Calculated properties

- Ru₂MoSi (P4/mmm): r2SCAN density of states within about 0.2 eV of the Fermi level 0.542 states/eV per atom, mean Fermi velocity 5.525 10⁵ m/s, shear modulus (Hill average) 149.7 GPa, Young's modulus (Hill average) 384.1 GPa, elastic constant C11 532.5 GPa, elastic constant C12 134.1 GPa
- MoTiGe₂Si₂ (Amm2), +1% uniaxial strain along [001]: SOGGA density of states within about 0.2 eV of the Fermi level 0.416 states/eV per atom, energy relative to the unstrained cell 1.364 meV/atom, uniaxial stress, positive in tension 3.205 GPa
- Ga4AlAsBi4 (R3m): SOGGA density of states within about 0.2 eV of the Fermi level 0.096 states/eV per atom
- ordered Hf₀.₅Ti₀.₅GeSi (C2): AM05 density of states within about 0.2 eV of the Fermi level 0.344 states/eV per atom
- IrNbTi₂ (P4₂/mmc): optB88-vdW density of states within about 0.2 eV of the Fermi level 1.121 states/eV per atom
- Mo3Ag (Pm-3n): LDA (VWN) density of states within about 0.2 eV of the Fermi level 0.724 states/eV per atom
- C15 Ir₂Lu: WC density of states within about 0.2 eV of the Fermi level 0.655 states/eV per atom
- SrNi2Zn3 (P6/mmm): LAK density of states within about 0.2 eV of the Fermi level 0.529 states/eV per atom
- CuMo (Pmmn), on the lattice of TaCu: rSCAN density of states within about 0.2 eV of the Fermi level 0.774 states/eV per atom, mean Fermi velocity 3.622 10⁵ m/s
- Sn₇C (Pmm2): r2SCAN density of states within about 0.2 eV of the Fermi level 0.147 states/eV per atom
- CdYLa₂ (P4/mmm): LDA (remark: doubtful) density of states within about 0.2 eV of the Fermi level 1.464 states/eV per atom
- PdY (Cmcm), +2.4% uniaxial strain along [010]: PBEsol density of states within about 0.2 eV of the Fermi level 0.692 states/eV per atom, mean Fermi velocity 4.728 10⁵ m/s, uniaxial stress, positive in tension 1.950 GPa
- YGe3 (Cmcm), +2% uniaxial strain along [010], other dimensions held: PBEsol density of states within about 0.2 eV of the Fermi level 0.305 states/eV per atom, energy relative to the unstrained cell 3.541 meV/atom, uniaxial stress, positive in tension 2.778 GPa
- ZrNb3C3 (R3m): MS0 density of states within about 0.2 eV of the Fermi level 0.507 states/eV per atom
- NiCoGe₄ (R3̄m): PBEsol density of states within about 0.2 eV of the Fermi level 0.337 states/eV per atom, shear modulus (Hill average) 46.54 GPa, Young's modulus (Hill average) 124.9 GPa, elastic constant C11 195.3 GPa, elastic constant C12 100.4 GPa, elastic constant C13 97.67 GPa
- GaAl₄N₄As (Imm2): PBEsol density of states within about 0.2 eV of the Fermi level 0.129 states/eV per atom, shear modulus (Hill average) 59.95 GPa, Young's modulus (Hill average) 159.5 GPa, Poisson's ratio (Hill average) 0.330, Vickers hardness (empirical estimate) 9.052 GPa, longitudinal speed of sound in a polycrystal 7.598 km/s
- ZnCP2 (R-3m): TASK density of states within about 0.2 eV of the Fermi level 0.318 states/eV per atom, mean Fermi velocity 7.017 10⁵ m/s
- Sn₄AgCo (P4/mmm): HSE06 density of states within about 0.2 eV of the Fermi level 0.462 states/eV per atom
- GaBaGe (P6̄m2), on the lattice of BaAuGe: PBEsol density of states within about 0.2 eV of the Fermi level 0.555 states/eV per atom, mean Fermi velocity 4.986 10⁵ m/s, Drude plasma energy (mean over directions) 4.027 eV, Drude plasma energy (in the basal plane) 4.670 eV, Drude plasma energy (along c) 2.240 eV, resistivity times mean free path, ρλ (mean over directions) 18.09 10⁻¹⁶ Ω m²
- NbMoVS₆ (Cm), -1% biaxial strain in the (001) plane: rVV10 density of states within about 0.2 eV of the Fermi level 0.409 states/eV per atom, energy relative to the unstrained cell 2.483 meV/atom, mean in-plane stress, positive in tension -2.328 GPa
- Ni₃Sr₂P₄ (P4̄m2), on the lattice of Ca2Ni3P4: OFR2 density of states within about 0.2 eV of the Fermi level 0.465 states/eV per atom
- TiZrSi (I4/mmm): HSE06 density of states within about 0.2 eV of the Fermi level 0.739 states/eV per atom
- AgCa₂ (I4/mmm): WC density of states within about 0.2 eV of the Fermi level 0.885 states/eV per atom, mean Fermi velocity 4.274 10⁵ m/s
- SnInCu (P2/m), on the lattice of AgInSn: optB86b-vdW density of states within about 0.2 eV of the Fermi level 0.370 states/eV per atom